Simulation summary

With PBE0-D3(BJ)//ωB97X-D3(BJ), we obtain for the gas-phase dissociative electron attachment e⁻ + IrHF2 → IrHF⁻ + F (remark: not checked against measurements) a thermodynamic threshold energy at 0 K of 2.22 eV.
Calculations on the gas-phase dissociative electron attachment e⁻ + GaO(OH) → GaO⁻ + OH with r2SCAN-D4//ωB97X-D3(BJ) (remark: not checked against measurements) yield a thermodynamic threshold energy at 0 K of 1.21 eV.
Calculations on the gas-phase dissociative ionization e⁻ + C2F5I → C2F5 + I⁺ + 2 e⁻ (parent molecule: pentafluoroiodoethane) with CCSD(T)//ωB97X-D3(BJ) yield a thermodynamic threshold energy at 0 K of 12.46 eV.
With r2SCAN-D4//ωB97X-D3(BJ), we obtain for the gas-phase DEA reaction VH₄ + e⁻ → VH₃⁻ + H (remark: not checked against measurements) a thermodynamic threshold energy at 0 K of 0.38 eV.
Calculations on the gas-phase dissociative ionization e⁻ + MoOCl(OMe) → MoCl(OMe)⁺ + O + 2 e⁻ with PBE0-D3(BJ)//ωB97X-D3(BJ) (remark: not checked against measurements) yield a thermodynamic threshold energy at 0 K of 13.92 eV.
Calculations on the gas-phase reaction e + CClBr₂ → CBr₂ + Cl⁺ + 2e with ωB97M-V//ωB97X-D3(BJ) (remark: not checked against measurements) yield a thermodynamic threshold energy at 0 K of 15.95 eV.
With PBE0-D3(BJ)//ωB97X-D3(BJ), we obtain for the gas-phase dissociative ionization e⁻ + n-C5H12 → CH3CH2CHCH2CH3⁺ + H + 2 e⁻ (parent molecule: pentane) a thermodynamic threshold energy at 0 K of 11.09 eV.
With CCSD(T)//ωB97X-D3(BJ), we obtain for the gas-phase dissociative electron attachment e⁻ + AlMe2(tBu) → AlMe2 + tBu⁻ (remark: not checked against measurements) a thermodynamic threshold energy at 0 K of 3.03 eV.
Calculations on the gas-phase dissociative ionization e⁻ + SiMe3(tBu) → SiMe2(tBu)⁺ + CH3 + 2 e⁻ with r2SCAN-D4//ωB97X-D3(BJ) (remark: not checked against measurements) yield a thermodynamic threshold energy at 0 K of 9.74 eV.
With ωB97M-V//ωB97X-D3(BJ), we obtain for the gas-phase ion-pair formation e⁻ + HiPr-amd → iPr-amd⁺ (rearranged) + H⁻ + e⁻ (parent molecule: N,N'-diisopropylacetamidine) (remark: not checked against measurements) a thermodynamic threshold energy at 0 K of 8.82 eV.
With B2GP-PLYP-D3(BJ)//ωB97X-D3(BJ), we obtain for the gas-phase ion-pair formation e⁻ + AlCl3(NHMe2) → AlCl3⁻ + HNMe2⁺ + e⁻ (remark: not checked against measurements) a thermodynamic threshold energy at 0 K of 8.75 eV.
With PBE0-D3(BJ)//ωB97X-D3(BJ), we obtain for the gas-phase electron-impact dissociative ionization AlH(OSiH₃) + e⁻ → SiH₃O⁺ (rearranged) + AlH + 2e⁻ (remark: not checked against measurements) a thermodynamic threshold energy at 0 K of 10.56 eV.
Calculations on the gas-phase dissociative ionization e⁻ + AlMe3(C2H4) → AlMe3 + C2H4⁺ + 2 e⁻ with r2SCAN-D4//ωB97X-D3(BJ) (remark: not checked against measurements) yield a thermodynamic threshold energy at 0 K of 10.50 eV.
With ωB97M-V//ωB97X-D3(BJ), we obtain for the gas-phase dissociative electron attachment e⁻ + tmeda → CH3NCH2CH2N(CH3)2⁻ + CH3 (parent molecule: tetramethylethylenediamine) (remark: not checked against measurements) a thermodynamic threshold energy at 0 K of 2.54 eV.
Calculations on the gas-phase reaction e + Mo(CF₃)Cl₅ → Mo(CF₃)Cl₄ + Cl⁺ + 2e with PBE0-D3(BJ)//ωB97X-D3(BJ) (remark: not checked against measurements) yield a thermodynamic threshold energy at 0 K of 14.42 eV.
With CCSD(T)//ωB97X-D3(BJ), we obtain for the gas-phase dissociative ionization e⁻ + Bi(vinyl)2 → Bi(vinyl) + C2H3⁺ + 2 e⁻ (remark: not checked against measurements) a thermodynamic threshold energy at 0 K of 10.74 eV.
Calculations on the gas-phase dissociative electron attachment e⁻ + BMe(OMe)2 → BMe(OMe)⁻ + OCH3 with B2GP-PLYP-D3(BJ)//ωB97X-D3(BJ) (remark: not checked against measurements) yield a thermodynamic threshold energy at 0 K of 5.63 eV.
Calculations on free-electron attachment to vapor-phase C₂H₅F releasing one hydrogen atom and leaving CH₂FCH₂⁻ as a loosely bound adduct of its fragments (parent molecule: fluoroethane) with r2SCAN-D4//ωB97X-D3(BJ) (remark: not checked against measurements) yield a thermodynamic threshold energy at 0 K of 2.58 eV.
With r2SCAN-D4//ωB97X-D3(BJ), we obtain for the gas-phase dissociative electron attachment e⁻ + AcOnBu → CH3CH2CH2CHOC(O)CH3 + H⁻ (parent molecule: butyl acetate) (remark: not checked against measurements) a thermodynamic threshold energy at 0 K of 3.21 eV.
With CCSD(T)//ωB97X-D3(BJ), we obtain for the gas-phase reaction e + CHF₂CH₂ → C₂H₃F + F⁺ + 2e (parent molecule: 2,2-difluoroethyl radical) (remark: not checked against measurements) a thermodynamic threshold energy at 0 K of 19.55 eV.
Calculations on the gas-phase dissociative ionization e⁻ + AlH2(SMe) → AlH(SMe)⁺ + H + 2 e⁻ with PBE0-D3(BJ)//ωB97X-D3(BJ) (remark: not checked against measurements) yield a thermodynamic threshold energy at 0 K of 10.35 eV.
Calculations on the gas-phase DEA reaction WHF₅ + e⁻ → WHF₄⁻ + F with PBE0-D3(BJ)//ωB97X-D3(BJ) (remark: not checked against measurements) yield a thermodynamic threshold energy at 0 K of 2.05 eV.
With CCSD(T)//ωB97X-D3(BJ), we obtain for the gas-phase dissociative ionization e⁻ + InH2(tBu) → InH2⁺ + tBu + 2 e⁻ (remark: not checked against measurements) a thermodynamic threshold energy at 0 K of 8.98 eV.
With r2SCAN-D4//ωB97X-D3(BJ), we obtain for the gas-phase dissociative electron attachment e⁻ + GaMe2(hfac) → GaMe2 + hfac⁻ (hfac: hexafluoroacetylacetonato) (remark: not checked against measurements) a thermodynamic threshold energy at 0 K of 0.83 eV.